PBEsol gives tetragonal NbGeAs [P4/nmm, #129] a weighted surface energy of the Wulff shape of 1.41 J/m², a surface area fraction of the dominant form on the equilibrium crystal shape of 43 %, a particle flatness (Wulff model) of 1.189, an elongation of the Wulff polyhedron of 1, a sphericity of the Wulff shape of 0.93 and a formation energy at a particle size of 5 nm of -0.343 eV per atom.
r²SCAN predicts that rhombohedral Hf3YN4 [R-3m, #166] has a weighted surface energy of the Wulff shape of 1.577 J/m², a surface area fraction of the dominant form on the equilibrium crystal shape of 89 %, a particle flatness (Wulff model) of 1.03, an elongation of the Wulff polyhedron of 1, a sphericity of the Wulff shape of 0.82 and a formation energy at a particle size of 5 nm of -1.748 eV per atom.
r2SCAN+rVV10 predicts that monoclinic Y3Te2 [C2/m, #12] has a weighted surface energy of the Wulff shape of 0.666 J/m², a surface area fraction of the dominant form on the equilibrium crystal shape of 54 %, a particle flatness (Wulff model) of 1.01, an elongation of the Wulff polyhedron of 1.05 and a formation energy at a particle size of 5 nm of -0.959 eV per atom.
r2SCAN+rVV10 predicts that tetragonal Ga3LiAs2Se2 [P-4m2, #115] has a weighted surface energy of the Wulff shape of 0.71 J/m², a particle flatness (Wulff model) of 1.53, an elongation of the Wulff polyhedron of 1, a sphericity of the Wulff shape of 0.904 and a formation energy at a particle size of 5 nm of -0.595 eV per atom.
PBEsol gives BiSc4Se3 [Pmmm] a weighted surface energy of the Wulff shape of 0.419 J/m², a surface area fraction of the dominant form on the equilibrium crystal shape of 65 %, a particle flatness (Wulff model) of 1.07, an elongation of the Wulff polyhedron of 1.01, a sphericity of the Wulff shape of 0.81 and a formation energy at a particle size of 5 nm of -1.318 eV per atom.
PBEsol gives cubic W7Ti [Im-3m, #229] a weighted surface energy of the Wulff shape of 3.58 J/m², a particle flatness (Wulff model) of 1, an elongation of the Wulff polyhedron of 1, a sphericity of the Wulff shape of 0.96 and a formation energy at a particle size of 5 nm of 0.363 eV per atom.
r2SCAN+U gives α-manganese molybdate a weighted surface energy of the Wulff shape of 0.30 J/m², a surface area fraction of the dominant form on the equilibrium crystal shape of 74 %, a particle flatness (Wulff model) of 1.03, an elongation of the Wulff polyhedron of 1.672, a sphericity of the Wulff shape of 0.79 and a formation energy at a particle size of 5 nm of -2.009 eV per atom.
r²SCAN predicts that sigma-phase AlTa2 has a weighted surface energy of the Wulff shape of 2.60 J/m², a surface area fraction of the dominant form on the equilibrium crystal shape of 23 %, a particle flatness (Wulff model) of 1.01, an elongation of the Wulff polyhedron of 1, a sphericity of the Wulff shape of 0.98 and a formation energy at a particle size of 5 nm of 0.036 eV per atom.
r2SCAN+rVV10 predicts that Ca6Mg2Cd [P-62m] has a weighted surface energy of the Wulff shape of 0.625 J/m², a surface area fraction of the dominant form on the equilibrium crystal shape of 40 %, a particle flatness (Wulff model) of 1, an elongation of the Wulff polyhedron of 1, a sphericity of the Wulff shape of 0.96 and a formation energy at a particle size of 5 nm of 0.073 eV per atom.
r²SCAN gives SrPd4P3 [P4/mmm] a weighted surface energy of the Wulff shape of 0.73 J/m², a surface area fraction of the dominant form on the equilibrium crystal shape of 35 %, a particle flatness (Wulff model) of 1.01, an elongation of the Wulff polyhedron of 1, a sphericity of the Wulff shape of 0.95 and a formation energy at a particle size of 5 nm of -0.617 eV per atom.
r²SCAN predicts that tetragonal Zn3Ni2Ti3 [P4/mmm, #123] has a weighted surface energy of the Wulff shape of 1.53 J/m², a surface area fraction of the dominant form on the equilibrium crystal shape of 34 %, a particle flatness (Wulff model) of 1.231, an elongation of the Wulff polyhedron of 1, a sphericity of the Wulff shape of 0.92 and a formation energy at a particle size of 5 nm of -0.079 eV per atom.
r2SCAN+rVV10 gives NbCu [Pmmn] a weighted surface energy of the Wulff shape of 2.445 J/m², a particle flatness (Wulff model) of 1.01, an elongation of the Wulff polyhedron of 1.11 and a formation energy at a particle size of 5 nm of 0.409 eV per atom.
r²SCAN predicts that Mn2Co3Al [P-3m1] has a weighted surface energy of the Wulff shape of 2.32 J/m², a surface area fraction of the dominant form on the equilibrium crystal shape of 34 %, a particle flatness (Wulff model) of 1.01, an elongation of the Wulff polyhedron of 1, a sphericity of the Wulff shape of 0.96 and a formation energy at a particle size of 5 nm of -0.060 eV per atom.
r²SCAN gives hexagonal GaAg4Eu [P-6m2, #187] a weighted surface energy of the Wulff shape of 0.892 J/m², a surface area fraction of the dominant form on the equilibrium crystal shape of 33 %, a particle flatness (Wulff model) of 1, an elongation of the Wulff polyhedron of 1.06, a sphericity of the Wulff shape of 0.97 and a formation energy at a particle size of 5 nm of -0.063 eV per atom.
r2SCAN+rVV10 gives La2Mg2Sb3 [R-3m] a weighted surface energy of the Wulff shape of 0.68 J/m², a particle flatness (Wulff model) of 1.142, an elongation of the Wulff polyhedron of 1 and a formation energy at a particle size of 5 nm of -0.897 eV per atom.
r2SCAN+rVV10 predicts that orthorhombic NiSr4 [Cmcm, #63] has a weighted surface energy of the Wulff shape of 0.49 J/m², a surface area fraction of the dominant form on the equilibrium crystal shape of 25 %, a particle flatness (Wulff model) of 1.197, an elongation of the Wulff polyhedron of 1.02, a sphericity of the Wulff shape of 0.92 and a formation energy at a particle size of 5 nm of 0.199 eV per atom.